{"compound": "gas-phase protonolysis TS for MoCl4 + (CH3)3CNH2 → Mo((CH3)3CNH)Cl3 + HCl", "system": "along the triplet reaction path", "method": "ωB97X-D3(BJ)", "magnitude of ν_imag [cm⁻¹]": 311, "sum of Hirshfeld charges on the atoms of the first reactant [e]": -0.09, "sum of atomic spin populations over the first reactant": 1.90}
{"compound": "CuAl2", "space_group": "I4/mcm, #140", "system": "substitutional Co impurity at the Al site", "method": "GGA-PBEsol", "remark": "it's magnetic in only some functionals", "m_loc(Co defect), sign relative to the total moment of the cell [μB]": 0.00}
{"compound": "interstitial Se inside the layer in free-standing monolayer 2H-WSe2", "method": "rev-vdW-DF2", "stable charge state at midgap Fermi level [e]": 0.00}
{"compound": "alpha-quartz SiO2", "space_group": "P3_221, #154", "system": "substitutional Cu impurity at the Si site, charge -1, spin 1, about C2 symmetry, nucleus: Si with 4 O at 1.60 to 1.62 Å, 5.91 Å from the atom with the most spin, mean of 2 alike", "method": "PBEsol on HSE06 geometries", "remark": "the isotropic part lacks core polarization", "²⁹Si isotropic hf coupling (Axx + Ayy + Azz)/3 [MHz]": -0.98, "anisotropic ²⁹Si hyperfine constant b (A∥ = a + 2b) [MHz]": -0.17}
{"compound": "zinc-blende InAs", "system": "substitutional P impurity at the As site, neutral point defects, number density 1·10²⁰ cm⁻³", "method": "PBEsol (partly with r2SCAN force constants) + T-matrix and Boltzmann transport", "remark": "the same calculation in r2SCAN missed its lab check; the host's gap nearly or wholly closes in this functional", "average inverse phonon lifetime due to defects at 0.5 THz [ns⁻¹]": 0.013, "average inverse phonon lifetime due to defects at 1 THz [ns⁻¹]": 0.41, "average inverse phonon lifetime due to defects at 1.5 THz [ns⁻¹]": 12, "average inverse phonon lifetime due to defects at 2 THz [ns⁻¹]": 18}
{"compound": "V_O with added H near the a-SiO2/a-InGaZnO4 interface", "system": "d_int = 2.2 Å (in a-InGaZnO4, from interface #1)", "method": "r²SCAN", "remark": "one site in one model; the passivant doesn't stay bonded at the defect; its depth differs with its charge; this method missed its lab check", "O–H bond length in charge state +3 [angstrom]": 1.001, "ν̃_harm(O-H), charge state +3 [cm⁻¹]": 3015, "anharmonically corrected O-H stretching frequency, q = +3 [cm⁻¹]": 2576, "harmonic O–²H stretching frequency, charge state +3 [cm⁻¹]": 2195, "anharmonic ν(O-D), q = +3 [cm⁻¹]": 1971}
{"compound": "amorphous In2O3", "system": "In atom (bonded to 6 O at 2.19 to 2.32 Å), defect-free, quenched sample 4", "method": "LAK on r2SCAN geometries", "remark": "such values missed their lab check, which had only other elements; a learned potential made the glass", "¹¹⁵In NMR quadrupolar coupling parameter C_Q [MHz]": 94}
{"compound": "a-In-Ga-O (cation ratio In:Ga = 3:1)", "system": "12 O atoms (those within 4 Å of the defect) at interstitial H (charge -1; as H on metal; nearest metals In at 1.8 Å, In at 2.0 Å, Ga at 2.8 Å, In at 3.0 Å and Ga at 3.7 Å)", "method": "r²SCAN", "remark": "not checked against measurements; a learned potential made the glass; usually not the lowest form at this charge; without the cell's charged background, about 0.2 eV higher per unit of positive charge", "average initial-state O 1s core-level binding energy shift relative to the same atoms in the defect-free structure [eV]": -0.19}
{"compound": "polar orthorhombic HfO2 (space group 29) with cation-site Sr at 6.25% and compensating O vacancies on 3.12% of the O sublattice", "system": "zero stress, one Hf30Sr2O62 special quasirandom structure (SQS)", "method": "r2SCAN+rVV10", "direction-averaged clamped-strain static permittivity": 21.2, "static dielectric constant along the long a axis at fixed strain": 19.5, "static dielectric constant along b at fixed strain": 21.6, "static k value along the polar c axis at fixed strain": 22.5}
{"compound": "TaN", "space_group": "P-6m2, #187", "system": "B interstitial defect, a further low-energy defect structure, 3 N adjacent to the B atom, which lies 1.70 Å from the closest ideal N site", "method": "r²SCAN", "remark": "rough, from a coarse k-mesh", "relaxation volume ΔV_rel [Å3]": 5.7}
{"compound": "columnar-ordered Sc-substituted wurtzite GaN (Sc on 41.7% of cation sites, filled columns parallel to the c axis)", "system": "fully relaxed Ga28Sc20N48 supercell", "method": "HSE", "remark": "this method missed its lab check", "calculated band-gap energy (counting any defect levels) [eV]": 3.93}
{"compound": "monoclinic HfO2(010) between W(110) electrodes with 5.6 more O per nm²", "system": "O atom (bonded to 2 Hf at 2.00 to 2.06 Å and 1 W at 2.01 Å; 1.9 Å into the monoclinic HfO2(010) from the electrode's outer plane) in a stack", "method": "PBEsol ΔSCF on r2SCAN geometries", "remark": "atoms' shifts narrowly missed their lab check; one small model of the interface; the oxide's binding energies are probably too high", "O 1s core-level binding energy referenced to EF and calibrated against one experimental peak [eV]": 530.62}